- α-quartz SiO2 (P3221), interstitial Ir, charge +2, spin 1/2, about C1 symmetry, nucleus: Si with 4 O at 1.58 to 1.68 Å, 2.94 Å from the atom with the most spin: r2SCAN on HSE06 geometries integrated spin magnetization in the atom's Voronoi volume 0.001 electrons
- free-standing (110)-cut membrane of rutile-structured TiO$_{2}$ (P42/mnm) comprising 6 cationic layers, 2×1 cell, bare, doped with 2 Dy for Ti and 1 O vacancy per 38 Å² cell, dopants in the middle layers: r2SCAN+rVV10 (remark: not checked against measurements) solution energy (taking up bixbyite Dy2O3 and giving off rutile TiO2) 0.880 eV per Dy, magnitude of the change in the vacuum-level step ΔE$_{vac}$ due to doping 0.68 eV
- SrTiO$_{3}$ in the cubic Pm-3m structure with 12.5% of the Ti atoms replaced by Sn (2.1×10²¹ cm⁻³), periodic array of neutral dopants, at the undoped r2SCAN lattice, no spin-orbit coupling: HSE06 on r2SCAN geometries (remark: this method missed its lab check; forms that distort the whole host were lower) computed doping-induced band gap change between the host-like band edges 0.141 eV
- alpha-AlF$_{3}$(11-20), ligand transfer F* + Hacac → acac* + HF, which hands acac to a top Al atom (originally bonded to 5 F), 1.39 nm² cell: r2SCAN+rVV10 (remark: the product has a lower form) d(O–Al) of the new bond in the product 1.71 Å
- wurtzite zinc oxide, S$_{O}$-S$_{O}$, charge +1, spin 1/2, about Cs symmetry, nucleus: O with 4 Zn at 1.94 to 1.98 Å, 3.33 Å from the atom with the most spin, mean of 2 alike: DD-PBE0 on HSE06 geometries (remark: this charge is never the stable one) isotropic hyperfine parameter a for ¹⁷O -1.14 MHz, electron–nuclear dipolar coupling constant T for ¹⁷O (A∥ = A$_{iso}$ + 2T) -1.35 MHz, nuclear quadrupole coupling constant of ¹⁷O -0.77 MHz, integrated spin magnetization in the atom's Voronoi volume 0.007 electrons
- amorphous multicomponent oxide with In, Ga and Zn cations in a mole ratio of 3:1:2, O atom (neighbours Zn at 1.98 Å (which has 4 O), Zn at 2.04 Å (4 O), In at 2.18 Å (5 O), In at 2.26 Å (5 O); 2.41 Å from the defect) at an O vacancy (charge +2; the missing O was bonded to 2 In and 1 Zn; nearest metals Zn at 2.2 Å, In at 2.6 Å, In at 2.6 Å, Zn at 2.9 Å and In at 3.1 Å): r²SCAN (remark: such values missed their lab check; a learned potential made the glass; the sign means little, as η is near 1) ¹⁷O quadrupolar coupling constant C_Q 1.07 MHz, electric-field-gradient (EFG) asymmetry η 0.97
- MgZn3Se4 (P-43m), interstitial Ni, an ordered alloy: G0W0@r2SCAN + r2SCAN relaxation energies (remark: a lower state may be missing; less sure for a partly filled d or f shell; the host's gap may be too narrow; not converged with the cell's size; not checked against measurements) E(0/1+) - E$_{VBM}$ 2.00 eV
- clean Ti(0001), ordered monolayer of the carboxylic acid C7H6O2 (R-COOH → RCOO* + ½ H2, R = phenyl), 3.37 molecules per nm², 1 per cell: rev-vdW-DF2 (remark: this kind of calculation missed its lab check; r2SCAN+rVV10's magnetism here may be an artefact; a carboxylate has bent over, and binds through its carbon too; without spin, though the layer may be magnetic) monolayer thickness (top atom of the uncoated surface to top atom of the molecules, excluding H) 5.6 Å
- monoclinic gallium oxide, V$_{O}$-S$_{O}$, on the O site with 3 Ga neighbours at a mean 1.91 Å and the O site with 4 Ga neighbours at a mean 2.01 Å, net spin 0 μB at charge +2 and 1 μB at charge +1, in a metastable form at charge +1: DD-r2SCAN (remark: one charge is never the lowest (negative U); the host also self-traps holes; such values missed their lab check) emission bandwidth at 0 K for hole capture by a center of charge +1 0.56 eV
- the reaction HCHO* → HCO* + H* on Ru(0001) precovered with 1.3 cod per nm², 1.59 nm² cell, cod: 1,5-cyclooctadiene: r2SCAN+rVV10//rev-vdW-DF2 (remark: the same calculation in rev-vdW-DF2 missed its lab check on clean surfaces' barriers; any barrier to entering the layer is left out) transition-state energy relative to the gas-phase reactant -1.39 eV
- wurtzite aluminum nitride (P6$_{3}$mc), Zr$_{Al}$, charge 0, spin 1/2, about Cs symmetry, nucleus: Al with 4 N at 1.87 to 1.92 Å, 2.95 Å from the atom with the most spin, mean of 2 alike: PBEsol on HSE06 geometries (remark: the isotropic part lacks core polarization) a$_{iso}$(²⁷Al) 7.29 MHz, b(²⁷Al) = (A$_{∥}$ − A$_{iso}$)/2 -0.69 MHz
- hafnium silicate (I4$_{1}$/amd), Ti$_{Hf}$-N$_{O}$, charge +1: r²SCAN (remark: such values missed their lab check) initial-state O 1s BE shift vs. pristine bulk (one atom, 1.4 Å from defect center) 2.98 eV, initial-state O 1s BE shift vs. pristine bulk (one atom, 2.0 Å from defect center) 0.31 eV, initial-state O 1s ΔBE referenced to the defect-free host (1 atom, distance to defect center 2.2 Å, algebraic minimum over 2 nonequivalent sites at that distance) -0.05 eV, initial-state O 1s core-level binding energy shift relative to the pristine crystal for an atom 2.2 Å from the defect center (higher value of 2 inequivalent site types at that distance) 0.77 eV, initial-state Si 2p BE shift vs. pristine bulk (one atom, 2.3 Å from defect center) 0.20 eV, initial-state O 1s BE shift vs. pristine bulk (one atom, 2.8 Å from defect center) 0.40 eV
- adsorbed Ag monomer on ML 1T-ZrS$_{2}$: HSE06//r2SCAN+rVV10 (remark: the same calculation in r2SCAN+rVV10 missed its lab check on barriers; the program warned about an electronic state; may depend on the cell and k-mesh) activation energy for adatom hopping along the easiest direction 0.097 eV
- ring opening of SiH$_{2}$(SiH$_{2}$)$_{4}$ (an amorphous Si cluster model) by OH⁻ in aqueous solution at the Si-Si bond of SiH$_{2}$-SiH$_{2}$, 3 further explicit waters, etchant at 1 mol/L, associative path: PBE0-D3(BJ)/SMD//B3LYP-D4 (remark: this method missed its lab check) reactant-complex free energy at 25 °C, referenced to the free reactants 36.3 kJ/mol, G$_{rel}$ of the 1st TS (forming Si–O bond, 25 °C, zero at separated reactants) 50.2 kJ/mol, free energy of intermediate 1 (adduct) at 25 °C with respect to the separated reactants 29.6 kJ/mol, free energy of the Si–Si cleavage transition state TS2 at 25 °C relative to the reactants at infinite separation 54.9 kJ/mol, relative Gibbs energy ΔG of INT2 (bond cleaved, incoming group bound to the central atom, 25 °C, separated reactants as zero) 19.1 kJ/mol, TS3 free energy referenced to the free reactants (H transfer, 25 °C) 27.5 kJ/mol
- Nb$_{4}$N$_{3}$ (niobium nitride) (I4/mmm), Bi$_{Nb}$, the lowest of the inequivalent sites: r²SCAN q$_{Bader}$(Bi) 0.50 e, local magnetic moment on Bi 0 μB, defect relaxation volume 10.6 Å3, minimum Bi-N distance 2.47 Å, minimum Bi-Nb distance 2.78 Å
- bare Al(111), band of the antisymmetric Mo-O stretch of O bonded to Al and Mo (mixed with the Al-O stretch of O bonded to Al and Mo; one mode per cell) at the reacting site after the step MoO2Cl2 → MoO2Cl* + Cl*, 1.1 nm² cell: GGA-PBEsol (remark: the product may have lower forms) mean length of the bonds involved in the stretch 1.840 Å